Q: What does r2SCAN-D4//ωB97X-D3(BJ) give for the gas-phase electron-impact dissociative ionization e + SiCl3(NiPr2) → SiCl2(NiPr2)⁺ + Cl + 2e (remark: not checked against measurements)?
A: The thermochemical reaction threshold ΔE(0 K) is 11.08 eV.

Q: What does rev-vdW-DF2//r2SCAN+rVV10 give for an inhibitor layer of (3-aminopropyl)triethoxysilane (bound by APTES + OH* → SiC9H22NO3* + H2O) on amorphous Al2O3 with 7.2 OH per nm² (1.11 nm² cell) (remark: r2SCAN+rVV10 missed its lab check on layers' densities and losses; another form of the layer is likelier; one patch of a glass that a learned potential made; some protons have moved; the full layer is unfavourable at 200 °C and 100 Pa; the slab has a lower form)?
A: The ΔE_rxn per added molecule, 1.8 → 2.7 nm⁻² is -0.15 eV and the ΔE_rxn per added molecule, 2.7 → 3.6 nm⁻² is 1.66 eV.

Task: estimate the CCSD(T)//PBE0-D3(BJ) result for the gas-phase reaction ZnH(OEt) → ZnH + OEt (remark: not checked against measurements).
Answer: bond-breaking enthalpy at 298 K 386.8 kJ mol⁻¹

Q: What does PBEsol on r2SCAN+rVV10 geometries give for Mg-substituted rutile TiO2 (8-f.u. supercell, 1 Mg_Ti, 1 oxygen vacancy) (lowest-energy site configuration examined, film of (110) orientation biaxially strained to +2%, P1 space group, axes as in ideal rutile with b ≥ a) (remark: not checked against measurements; for one orientation of the dopants)?
A: The site-averaged aa component of the O Born effective charge tensor is -2.59 e, the average Born dynamical charge of O along b is -2.70 e and the ⟨Z*cc⟩ of O is -3.07 e.

Task: estimate the r2SCAN (VASP) result for B on Si's site at the stacking fault (4,1) on (0001) in SiC in P63mc (4H polytype, Zhdanov numbers counted towards the Si face, charge -1).
Answer: Q_Bader(B), site nearest the fault plane 1.8 e, distance from B on the site closest to the fault plane to its nearest C neighbor 1.764 Å, B off-site displacement (site nearest the fault plane) 0.00 Å, QTAIM charge of B at a site remote from the fault 1.8 e, minimum B–C distance far from the fault plane 1.765 Å and B off-site displacement (far from the fault plane) 0.00 Å

Q: What does rev-vdW-DF2 give for the band of the P-P stretch of PH2 bonded to P (mixed with the motion of the slab's own bonds; one mode per cell) at the reacting site after the step PH3(g) + H* → PH2* + H2(g) (at a surface P atom; with one H on each dimer) on H-covered In0.5Ga0.5P(001)-2×2 (cell area 1.3 nm²) (remark: the product may have lower forms)?
A: The ω_harm is 446 cm⁻¹.

Task: estimate the DFT-r2SCAN result for an O atom (bonded to 1 In, 2 Ga and 1 Zn; 2.98 Å from the defect) at an O vacancy (charge +2; the missing O was bonded to 1 In, 1 Ga and 1 Zn; nearest metals Zn at 2.3 Å, Ga at 2.7 Å, In at 3.0 Å, In at 3.1 Å and Ga at 3.4 Å) in non-crystalline In–Ga–Zn oxide with [In]:[Ga]:[Zn] = 2:1:2 (remark: such values missed their lab check; a learned potential made the glass).
Answer: nuclear quadrupole coupling constant C_Q of ¹⁷O -3.19 MHz and asymmetry ηQ of the quadrupole coupling tensor 0.40

Q: What does detailed balance with unit sticking on r2SCAN+rVV10//rev-vdW-DF2 give for SiF4 adsorbate on PtSi(011) with Si termination, indexed with axes b < a < c (remark: the same calculation in rev-vdW-DF2 missed its lab check on binding energies)?
A: The log10 k_des (s⁻¹) at 200 °C is 12.4, the log10 k_des (s⁻¹) at 300 °C is 12.7 and the log10 k_des (s⁻¹) at 400 °C is 12.9.

Task: estimate the harmonic transition-state theory on rev-vdW-DF2 result for the reaction Rh(acac)* + H* → Rh* + Hacac* on Rh(211) (Hacac: acetylacetone (enol), acac: acetylacetonate) (remark: this method missed its lab check on barriers; the saddle is only one stage's, and another may be higher; DFT didn't follow the whole path).
Answer: log₁₀(k1/s⁻¹), forward step, per site with θ = 1 for each adsorbed reactant, T = 200 °C 3.0, log₁₀(k1/s⁻¹), forward step, per site with θ = 1 for each adsorbed reactant, T = 300 °C 4.7, log₁₀(k1/s⁻¹), forward step, per site with θ = 1 for each adsorbed reactant, T = 400 °C 6.0 and log₁₀(k_−1/s⁻¹), reverse step, per site with θ = 1 for each reacting adsorbate, T = 300 °C 8.3

Task: estimate the DFT-HSE06 result for a pair made of a Ti-for-Ga substitution and a C-for-O substitution in β-Ga2O3 (lowest-energy configuration for each charge state) (remark: not checked against measurements).
Answer: charge-state -1 relaxation volume, Fermi level pinned to the valence band edge 9.5 Å^3, trace of the relaxation volume tensor for q = -1, EF at the CBM 2.1 Å^3, biaxial strain coefficient of the formation energy ((001) plane, tensile strain positive) in charge state -1, Fermi energy at the valence-band maximum -148 meV/% and ∂E_form/∂ε for [100] uniaxial loading with free lateral relaxation, tensile strain positive, charge -1, Fermi energy at the VBM -42 meV/%

Task: estimate the r2SCAN + harmonic transition-state theory result for migration of the C interstitial in Pd in Fm-3m (P_CH4 = P_H2 = 1 bar, hypothetical dilute solution with compound formation suppressed) (remark: this method missed its lab check on diffusivities; run without spin, though r2SCAN would give the crystal moments).
Answer: log₁₀ of the permeability Φ (atoms m⁻¹ s⁻¹) at 100 °C -6.8 and log₁₀ of the permeability Φ (atoms m⁻¹ s⁻¹) at 400 °C 8.7

Q: What does optB88-vdW//rev-vdW-DF2 give for BN(C(CH3)(NCH3))(CH3) adsorbed on Ru(10-15) (remark: the same calculation in rev-vdW-DF2 missed its lab check)?
A: The formation energy with BH3(g), NH3(g), CH4(g) and H2(g) as reference species is 0.06 eV.